the reaction CHCHC(C)O* + O* → CCHC(C)O* + OH* on Ru(10-15) / harmonic transition-state theory on optB88-vdW//rev-vdW-DF2 (remark: the same calculation in rev-vdW-DF2 missed its lab check on barriers) / log10 of the forward rate constant in site⁻¹ s⁻¹ at 200 °C and unit coverages: -0.2 / log10 of the forward rate constant in site⁻¹ s⁻¹ at 300 °C and unit coverages: 2.1 / log10 of the forward rate constant in site⁻¹ s⁻¹ at 400 °C and unit coverages: 3.8 / log₁₀(k_−1/s⁻¹), reverse step, per site with θ = 1 for each reacting adsorbate, T = 300 °C: 2.3
reaction Si2H6* + F* → SiH3SiH2* + HF* on Mo(110) precovered with 7.1 F per nm², 1.12 nm² cell / harmonic transition-state theory on RPBE//rev-vdW-DF2 (remark: the layer rearranges into a higher form than its reference, and a lower one may exist; an adsorbate has partly split; an adsorbed state may be short-lived; it may split as it lands) / log10 of the forward rate constant in site⁻¹ s⁻¹ at 200 °C and unit coverages: -1.9 / log10 of the forward rate constant in site⁻¹ s⁻¹ at 300 °C and unit coverages: 0.9 / log10 of the forward rate constant in site⁻¹ s⁻¹ at 400 °C and unit coverages: 2.9
N2H4(ads) → NH2NH(ads) + H(ads) on MeCp-covered Ir(111) (1.9 MeCp/nm²), 1.61 nm² cell / harmonic transition-state theory on RPBE//rev-vdW-DF2 / log₁₀ of the forward rate constant k_f (s⁻¹) at 200 °C: 4.8 / log₁₀ of the forward rate constant k_f (s⁻¹) at 300 °C: 6.0 / log₁₀ of the forward rate constant k_f (s⁻¹) at 400 °C: 6.9 / log₁₀(k_−1/s⁻¹), reverse step, per site with θ = 1 for each reacting adsorbate, T = 300 °C: 6.9
reaction Zn(C2H5)(hfac)* → Zn(hfac)* + C2H5* on Rh(111), hfac: hexafluoroacetylacetonate / harmonic transition-state theory on optB88-vdW//rev-vdW-DF2 (remark: the same calculation in rev-vdW-DF2 missed its lab check on barriers) / log₁₀ of the forward rate constant k_f (s⁻¹) at 200 °C: 11.2 / log₁₀ of the forward rate constant k_f (s⁻¹) at 300 °C: 11.4 / log₁₀ of the forward rate constant k_f (s⁻¹) at 400 °C: 11.6 / log₁₀(k_−1/s⁻¹), reverse step, per site with θ = 1 for each reacting adsorbate, T = 300 °C: 10.9 / log10 of the reaction probability per incident gas molecule at 300 °C: 0.0
Ti(NH3)Br*-to-Ti(HBr)(NH2)* step over the N/Ti-terminated TiN(100) facet / harmonic transition-state theory on r2SCAN+rVV10//rev-vdW-DF2 (remark: the same calculation in rev-vdW-DF2 missed its lab check on barriers; a lower path, on which other bonds change too, may exist) / log₁₀ of the forward rate constant k_f (s⁻¹) at 200 °C: -13.6 / log₁₀ of the forward rate constant k_f (s⁻¹) at 300 °C: -9.0 / log₁₀ of the forward rate constant k_f (s⁻¹) at 400 °C: -5.7 / lg(k_rev/s⁻¹) at 300 °C: 2.9
the reaction TiCpCl3* + SiI3* → TiCpCl2* + SiClI3* on Si-terminated C54-TiSi2(111) / harmonic transition-state theory on r2SCAN+rVV10//rev-vdW-DF2 (remark: the same calculation in rev-vdW-DF2 missed its lab check on barriers; DFT didn't follow the whole path; further bonds break past the saddle) / log10 of the forward rate constant in site⁻¹ s⁻¹ at 200 °C and unit coverages: 2.6 / log10 of the forward rate constant in site⁻¹ s⁻¹ at 300 °C and unit coverages: 4.2 / log10 of the forward rate constant in site⁻¹ s⁻¹ at 400 °C and unit coverages: 5.3 / log₁₀(k_−1/s⁻¹), reverse step, per site with θ = 1 for each reacting adsorbate, T = 300 °C: 10.2